Calculated properties

| compound | case | method | remark | result |
|---|---|---|---|---|
| crystalline VZrN2 on amorphous HfSiO4 | - | DFT (r2SCAN) | a learned potential made the glass | vacuum work function of the electrode cleaved from the insulator 2.636 eV; ideal work of separation with unrelaxed surfaces 1.414 J m-2 |
| film of scheelite HfGeO$_4$(112) on rhombohedral KTbS$_2$(0001) | - | r²SCAN+rVV10 with HSE06 band edges | 4f levels left out | valence band lineup (HfGeO$_4$ measured from KTbS$_2$) -3.20 eV; conduction band lineup (HfGeO$_4$ measured from KTbS$_2$) -0.09 eV |
| film of CrB-type TaB(001) on monoclinic Lu$_2$SiO$_5$(20$\bar{1}$) | - | r²SCAN+rVV10 | this method failed a lab check: work of separation | work of separation per unit area 1.62 J m-2 |
| film of a-Sr$_{0.6}$Nd$_{0.4}$O$_{1.2}$ on 4H-SiC | - | DFT (r2SCAN) | a learned potential made the glass | dielectric layer mass density 4.847 g/cm3; electronic contribution to the insulator's dielectric constant 3.418 |
| Pmmn CuTe(001) on I41/amd HfSiO4(100) | - | r²SCAN+rVV10 | this method failed a lab check: work of separation | work of separation per unit area 0.33 J m-2 |
| I4/mcm TlSe(211) on R-3m CuRhO2(01-12) | - | r²SCAN+rVV10 with HSE06 band edges | - | valence band lineup (TlSe measured from CuRhO$_2$) 0.40 eV; conduction band lineup (TlSe measured from CuRhO$_2$) -1.37 eV |
| Zr$_3$W on top of a-HfO$_2$ | - | r²SCAN with HSE06 band edges | a learned potential made the glass; doubtful | Schottky barrier to the valence band 4.272 eV |
| Al0.75Ga0.25As0.1875Sb0.8125/InP on InP(001) | - | HSE06 + spin-orbit coupling | - | conduction band lineup (InP measured from Al$_{0.75}$Ga$_{0.25}$As$_{0.1875}$Sb$_{0.8125}$) -0.640 eV; valence band lineup (Al$_{0.75}$Ga$_{0.25}$As$_{0.1875}$Sb$_{0.8125}$ measured from InP) 0.841 eV; calculated energy gap of Al$_{0.75}$Ga$_{0.25}$As$_{0.1875}$Sb$_{0.8125}$ 1.184 eV; calculated energy gap of InP 1.384 eV |
| film of a-Sc$_{0.6}$Tm$_{0.4}$O$_{1.09}$N$_{0.27}$ on GaN | - | dielectric-dependent PBE0 | a learned potential made the glass; 4f levels left out | calculated insulator bandgap E$_g$ 4.366 eV |
| CoTc on top of a-HfSiO$_4$ | - | DFT (r2SCAN) | a learned potential made the glass; this method failed a lab check: effective work function on HfO₂ | effective work function (EWF) 4.462 eV |
| MoSSe on PdS2 | - | r²SCAN+rVV10 with HSE06 band edges | this method failed a lab check: barrier for holes | valence band lineup (PdS$_2$ measured from MoSSe) -0.613 eV |
| film of orthorhombic YSi(010) on rhombohedral ScBO$_3$(10$\bar{1}$1) | - | r²SCAN+rVV10 | - | shortest nearest-neighbor distance across the interface 2.23 Å; interfacial dipole -0.28 eV |
| film of trigonal Ta$_2$C(10$\bar{1}$0) on cubic CaO(100) | - | r²SCAN+rVV10 | - | shortest nearest-neighbor distance across the interface 2.14 Å; interfacial dipole 3.22 eV |
| PdSi(001)/Si(111) interface with As substituted for Si | at a coverage of 1.3 × 10¹⁴ atoms cm⁻² | DFT (r2SCAN) | an idealized interface; this method failed its lab check | energy on the substitutional site in the interior of Si relative to the main interface site 0.62 eV; energy at the substitutional site in the sixth Si atomic layer relative to the main interface site 0.51 eV; ΔE (substituting for Si in Si atomic layer 3, relative to the main interface site) 0.31 eV; relative energy (Si site in the 2nd Si atomic layer vs. main interface site) 0.12 eV; substitutional impurity energy in the first atomic plane of silicon, referenced to the principal interfacial site 0.11 eV; impurity energy on the Si sublattice in the first atomic plane of PdSi, referenced to the principal interfacial site 0.00 eV |
| hexagonal Zr(0001)/hexagonal Si$_3$N$_4$(10$\bar{1}$0) interface | - | r²SCAN+rVV10 with HSE06 band edges | this method failed a lab check: a barrier's change between two metals on one substrate | Schottky barrier to the conduction band 3.07 eV; Schottky barrier to the valence band 2.72 eV |
| NiSi(100)/Si(111) interface with Bi substituted for Si | at a coverage of 1.3 × 10¹⁴ atoms cm⁻² | DFT (r2SCAN) | the contact is strongly strained; an idealized interface; this method failed its lab check | energy on the substitutional site in the interior of Si relative to the main interface site 0.76 eV; energy at the substitutional site in the sixth Si atomic layer relative to the main interface site 0.58 eV; ΔE (substituting for Si in Si atomic layer 3, relative to the main interface site) 0.30 eV; relative energy (Si site in the 2nd Si atomic layer vs. main interface site) 0.27 eV; substitutional impurity energy in the first atomic plane of silicon, referenced to the principal interfacial site 0.00 eV; E(Si site, bulk NiSi) − E(main interface site) 1.52 eV |